DFT results

rev-vdW-DF2 predicts that Al3B3N4Sb2 [P3m1, #156] (remark: doubtful: the average over energy may be far from the value at the Fermi level itself, and can even change the other way) has a near-Fermi-level density of states (DOS, window half-width ≈ 0.4 eV) of 0.135 states/eV per atom.
DFT-r2SCAN gives iron copper silicide (FeCuSi) [Cmcm, #63] a near-Fermi-level density of states (DOS, window half-width ≈ 0.4 eV) of 0.416 states/eV per atom and a largest single-site spin moment (m_max) of 2.410 μ_B.